{"formula": "InIrY2C", "sg": "P4/mmm, tetragonal", "xc": "r²SCAN", "remark": "metallic, and in good metals electrons carry most of the heat", "bulk over shear modulus": 2.25, "longitudinal sound speed [km/s]": 4.65, "transverse sound speed [km/s]": 2.46, "mean sound speed [km/s]": 2.75, "Debye temperature [K]": 301, "minimum lattice thermal conductivity [W/(m K)]": 0.72}
{"formula": "ScSi3", "sg": "Cmcm, orthorhombic", "xc": "r²SCAN", "absorption of a small sphere in water (400 to 700 nm) [μm²/μm³]": 12, "absorption of a small sphere in water (700 to 1350 nm) [μm²/μm³]": 4.4}
{"formula": "SnCoFeTi", "sg": "F-43m, cubic", "xc": "r²SCAN", "formation energy [eV/atom]": -0.24}
{"formula": "NpPaNa2O6", "sg": "P21/c, monoclinic", "xc": "r²SCAN", "hole mass (along b) [m_e]": 4.8, "hole mass (at 25° from the normal to the bc plane) [m_e]": 6.0, "hole mass (at 5° from [10−1]) [m_e]": 40}
{"formula": "IrLa2Cl", "sg": "R-3m, rhombohedral", "case": "193Ir Mössbauer parameters", "xc": "r²SCAN+rVV10", "isomer shift against Ir metal (Ir) [mm/s]": 3.79}
{"formula": "Zn8Ag3Sr3", "sg": "Immm, orthorhombic", "xc": "r²SCAN", "mean Bader charge (Sr) [e]": 1.34, "mean Bader charge (Ag) [e]": -0.51, "mean Bader charge (Zn) [e]": -0.31}
{"formula": "Bi25O35(AsO4)", "sg": "P1", "xc": "r²SCAN", "volume [Å³/atom]": 16.8}
{"formula": "Ru3YSi7", "sg": "R-3c, rhombohedral", "xc": "r²SCAN", "states at the Fermi level per eV per atom of its element (Y 4d)": 0.48, "states at the Fermi level per eV per atom of its element (Ru 4d)": 0.55, "states at the Fermi level per eV per atom of its element (Si 3p)": 0.30}
{"formula": "HfMn2Ge4O12", "sg": "P4/nbm, tetragonal", "xc": "r²SCAN+U", "sizes of spin moments (with spin-orbit coupling, Mn) [μB]": 4.22}
{"formula": "Co2Yb3H12", "sg": "P-3m1, trigonal", "xc": "r²SCAN", "electrons per atom (filled shells, H 1s)": 1.1, "band centre from the Fermi level (filled shells, H 1s) [eV]": -5.44}
{"formula": "GaZn2AuCa", "sg": "Imm2, orthorhombic", "xc": "r²SCAN", "nearest neighbours (Au–Zn) [Å]": 2.53, "nearest neighbours (Zn–Zn) [Å]": 2.53, "nearest neighbours (Zn–Ga) [Å]": 2.54, "nearest neighbours (Ca–Au) [Å]": 3.19}
{"formula": "NpCuRbSe3", "sg": "Cmcm, orthorhombic", "xc": "r²SCAN+rVV10", "nearest neighbours (Cu–Se) [Å]": 2.42, "nearest neighbours (Np–Se) [Å]": 2.81, "nearest neighbours (Rb–Se) [Å]": 3.41}
{"formula": "Cs2CaCdBi2", "sg": "P-4m2", "xc": "r²SCAN+rVV10", "quadrupole coupling size (Ca) [MHz]": 0.253, "highest NQR line (Ca) [MHz]": 0.054, "field gradient Vzz (Cd) [×10²¹ V/m²]": 3.46, "field gradient's asymmetry (Cd)": 0.00, "field gradient Vzz (Bi) [×10²¹ V/m²]": -58.5, "field gradient's asymmetry (Bi)": 0.66}
{"formula": "IrP3O9", "sg": "P-1, triclinic", "xc": "r²SCAN", "mean Bader charge (Ir) [e]": 1.64, "mean Bader charge (P) [e]": 3.88, "mean Bader charge (O) [e]": -1.48}
{"formula": "Sn3Sc7C2", "sg": "Cmmm, orthorhombic", "xc": "r²SCAN", "plasma frequency [eV]": 2.19, "rms Fermi velocity [×10⁵ m/s]": 2.93, "resistivity times mean free path [×10⁻¹⁶ Ω m²]": 31.0, "lowest plasma frequency [eV]": 2.14, "highest plasma frequency [eV]": 2.24, "resistivity times mean free path along best axis [×10⁻¹⁶ Ω m²]": 29.8}
{"formula": "Ga2InTlF8", "sg": "P-3m1, trigonal", "xc": "r²SCAN", "electron density of states mass [m_e]": 1.6, "effective density of conduction states at 300 K [per cm³]": 5.3e+19, "distance to the next conduction band [eV]": 1.13, "hole mass [m_e]": 5.1, "hole density of states mass [m_e]": 7.4, "effective density of valence states at 300 K [per cm³]": 5.1e+20}
{"formula": "Rh2O3(II)-type Cr2O3", "xc": "r²SCAN+U shifted to the HSE06 gap", "refractive index at 589 nm (along a)": 2.34, "refractive index at 589 nm (along b)": 2.36, "refractive index at 589 nm (along c)": 2.39, "expt.": "Cr2O3 (corundum, R-3c): refractive index 2.5 (at 589 nm, along c); Cr2O3 (trigonal, R-3c): refractive index 2.5 (in the basal plane)"}
{"formula": "NaCuMnTe3", "sg": "P21/m", "xc": "r²SCAN+rVV10", "site moments (Cu) [μB]": -0.04, "site moments (Mn) [μB]": 3.83}
{"formula": "AuLa4C", "sg": "C2/c, monoclinic", "xc": "r²SCAN", "resistivity times mean free path along worst axis [×10⁻¹⁶ Ω m²]": 31.5}
{"formula": "NiLaBaTe3", "sg": "Cmcm, orthorhombic", "xc": "r²SCAN+rVV10", "quadrupole coupling size (La) [MHz]": 15.0, "highest NQR line (La) [MHz]": 3.17, "field gradient Vzz (Ni) [×10²¹ V/m²]": -18.6, "field gradient's asymmetry (Ni)": 0.38, "quadrupole coupling size (Ni) [MHz]": 72.8, "highest NQR line (Ni) [MHz]": 37.3}
{"formula": "HgAuPd4As", "sg": "P4/mmm, tetragonal", "xc": "r²SCAN", "field gradient Vzz (As) [×10²¹ V/m²]": 0.73, "field gradient's asymmetry (As)": 0.00, "quadrupole coupling size (As) [MHz]": 5.49, "highest NQR line (As) [MHz]": 2.75}
{"formula": "MoPuPaO6", "sg": "P-31c, trigonal", "xc": "r²SCAN", "sizes of spin moments (with spin-orbit coupling, Pu) [μB]": 3.81, "sizes of spin moments (with spin-orbit coupling, Mo) [μB]": 1.35, "net spin moment (with spin-orbit coupling) [μB per formula unit]": 6.83}
{"formula": "Pd5YAs", "sg": "P4/mmm, tetragonal", "xc": "r²SCAN", "mean Bader basin volume (Y) [Å³]": 13.1, "mean Bader basin volume (Pd) [Å³]": 18.1, "mean Bader basin volume (As) [Å³]": 14.7}
{"formula": "CsIOF4", "sg": "Pnma, orthorhombic", "xc": "r²SCAN", "bulk over shear modulus": 2.11, "longitudinal sound speed [km/s]": 2.32, "transverse sound speed [km/s]": 1.25, "mean sound speed [km/s]": 1.40, "Debye temperature [K]": 152, "minimum lattice thermal conductivity [W/(m K)]": 0.36}
{"formula": "Cu3Sc", "sg": "R-3m, rhombohedral", "xc": "r²SCAN", "interband ε2 (0.5 eV)": 118, "interband ε2 (0.75 eV)": 44, "interband ε2 (1 eV)": 32, "interband ε2 (1.25 eV)": 25, "interband ε2 (1.5 eV)": 16, "interband ε2 (2 eV)": 13}
{"formula": "Zr2Tl2S5", "sg": "C2/c, monoclinic", "xc": "r²SCAN+rVV10", "energy above hull [meV/atom]": 68, "cohesive energy [eV/atom]": 4.88, "density [g/cm³]": 5.33, "formation energy with spin-orbit coupling [eV/atom]": -1.281}
{"formula": "La8CoMn7O24", "sg": "Pm-3m", "xc": "r²SCAN+U", "site moments (Co) [μB]": 0.66}
{"formula": "TiMnTe4", "sg": "P2/m, monoclinic", "xc": "r²SCAN+rVV10", "states at Fermi level with spin-orbit coupling [per eV per atom]": 0.39}
{"formula": "Co16TiLa2", "sg": "R3m, rhombohedral", "xc": "r²SCAN", "states at the Fermi level per eV per atom of its element (La 5d)": 0.59, "states at the Fermi level per eV per atom of its element (La 4f)": 0.081, "states at the Fermi level per eV per atom of its element (Ti 3d)": 0.89, "states at the Fermi level per eV per atom of its element (Co 3d)": 0.76}
{"formula": "In3Pd2Ru", "sg": "P4/mmm, tetragonal", "xc": "r²SCAN", "states at the Fermi level per eV per atom of its element (Ru 4d)": 0.63, "states at the Fermi level per eV per atom of its element (Pd 4d)": 0.21, "states at the Fermi level per eV per atom of its element (In 5s)": 0.041, "states at the Fermi level per eV per atom of its element (In 5p)": 0.23}
{"formula": "Ni2Dy5Sb", "sg": "I4/mcm, tetragonal", "xc": "r²SCAN", "width of hyperbolic range [eV]": 0.00, "mean interband ε2 from 800 to 2500 nm": 38}
{"formula": "VTaHf2Ge2", "sg": "Immm, orthorhombic", "xc": "r²SCAN", "formation energy [eV/atom]": -0.67}